We ran HSE06 on the (101) surface of Hf5Fe4Pd in P4/mmm (t_film = 9.1 Å) (remark: doubtful) and found that its WF is 3.91 eV.
When Ga_Co (site 4 of 4) in Co7Cu in R-3m (3.57% Ga doping) is calculated with r2SCAN+rVV10, the D(E) averaged from about 0.4 eV below to about 0.4 eV above EF is 0.737 states/eV per atom, the spin polarization near the Fermi level is -64.92 %, the total magnetization of the cell is 48.77 Bohr magnetons and the maximum spin magnetic moment on a single atom is 1.927 Bohr magnetons.
We ran r2SCAN on the (100) surface of W5Ag2 in C2/m (t_film = 9.2 Å) and found that its D(E) averaged from about 0.2 eV below to about 0.2 eV above EF is 0.585 states/eV per atom.
We ran HSE06 on LiGeBiTe3 in P3m1 and found that its computed largest Eg near the Fermi energy is 1.349 eV and its computed energy gap between occupied and unoccupied states is 1.349 eV.
When the (10-10) surface of TaIrCo in P6_3/mmc (t_film = 7.3 Å) is calculated with HSE06 (remark: doubtful: it includes the strain energy of another functional's geometry), the specific surface energy is 2.68 J/m^2.
When SrFe12O19 in P63/mmc is calculated with BEEF-vdW, the D(E) averaged from about 0.4 eV below to about 0.4 eV above EF is 0.892 states/eV per atom, the spin polarization near the Fermi level is -58.78 % and the maximum spin magnetic moment on a single atom is 3.555 Bohr magnetons.
We ran PBEsol on Sc4HfN5 in Immm and found that its B0 is 227 GPa.
When the (100) surface of Cu2GeSeTe2 in Imm2 (8.5 Å film) is calculated with r2SCAN (remark: doubtful), the D(E) averaged from about 0.2 eV below to about 0.2 eV above EF is 0.291 states/eV per atom.
We ran HSE06 on V_F^0 in a sheet of YFBr2 (supercell size: 36 atoms) and found that its computed largest Eg near the Fermi energy is 3.560 eV, its computed energy gap between occupied and unoccupied states is 1.392 eV, its total magnetization of the cell is 1 Bohr magnetons and its maximum spin magnetic moment on a single atom is 0.070 Bohr magnetons.
We ran LDA on the (010) surface of CsPdTe in C2/m (t_film = 9.1 Å) and found that its ionization potential is 4.19 eV.
When Hf11WO3 in P-1 (middle pair) is calculated with PBEsol (remark: doubtful: the cells may differ in a second way, such as a distortion that only some of them made, so their differences needn't come from the stated change), the E_int of the pair (< 0 for attraction) is -0.180 eV.
When TiCoNi4Al4 in Cm is calculated with PBEsol, the D(E) averaged from about 0.2 eV below to about 0.2 eV above EF is 0.488 states/eV per atom, the Hill-averaged shear modulus GH is 82.79 GPa, the E_Hill is 215.1 GPa, the isotropic Poisson ratio (VRH) is 0.299, the polycrystalline longitudinal sound velocity is 6.787 km/s and the transverse elastic wave velocity in the polycrystal is 3.636 km/s.
When In_Ge (site 1 of 4) in Ge3C2 in I-4m2 (16.7% In doping) is calculated with HSE06, the D(E) averaged from about 0.4 eV below to about 0.4 eV above EF is 0.135 states/eV per atom.
We ran r2SCAN on trinickel boride in I-4 and found that its ΔEf is -0.20 eV atom⁻¹. As measured, Ni3B (orthorhombic, Pnma) has a formation enthalpy of -88.9 kJ/mol, or -0.23 eV/atom (298 K).
We ran PBEsol on the (010) surface of Ag4SiSe4 in Cm (t_film = 17.6 Å) and found that its electron affinity is 5.25 eV.
We ran PBEsol on Mo_Mn in MnAu2 in Pnma (substituted fraction x = 1/8) and found that its D(E) averaged from about 0.4 eV below to about 0.4 eV above EF is 0.553 states/eV per atom, its spin polarization near the Fermi level is 5.55 %, its total magnetization of the cell is 1.853 Bohr magnetons and its maximum spin magnetic moment on a single atom is 3.951 Bohr magnetons.
We ran vdW-DF3-opt2 on a (001) film of Ta2W (about 10 Å thick, with Nb for the outermost Ta) and found that its D(E) averaged from about 0.2 eV below to about 0.2 eV above EF is 1.151 states/eV per atom.
When V_P^0 in GaAl3N3P in Amm2 (supercell size: 64 atoms) is calculated with BEEF-vdW, the computed energy gap between occupied and unoccupied states is 0.000 eV.
When Pt7SbS8 in C2 (pair in the close arrangement) is calculated with N12 (remark: doubtful: it includes the strain energy of another functional's geometry), the E_int of the pair (< 0 for attraction) is -0.946 eV.
We ran LDA on V9Te8 in P1 (remark: doubtful: it includes the strain energy of another functional's geometry) and found that its ΔEf is -0.31 eV atom⁻¹.
When a neutral Ge vacancy in Mg2RhAl4Ge2 in C2/m (36-atom cell) is calculated with HSE06, the D(E) averaged from about 0.4 eV below to about 0.4 eV above EF is 0.210 states/eV per atom.
When the (100) surface of HfCoSi in I4/mmm (t_film = 9.2 Å) is calculated with r2SCAN, the average distance from each atom to its closest neighbor is 2.414 Å, the distance between the top and bottom atomic planes of the slab is 7.590 Å and the shortest interatomic distance is 2.279 Å.
When the (001) surface of Ca3Zn2Si4 in C2/m (t_film = 16.2 Å) is calculated with HSE06, the WF is 4.25 eV.
We ran PBEsol on V_Hf^0 (site 2 of 2) in Hf2TiMo3N6 in P1 (36-site supercell, all Δμ = 0 relative to the elemental phases) and found that its defect formation enthalpy ΔHf is 4.20 eV.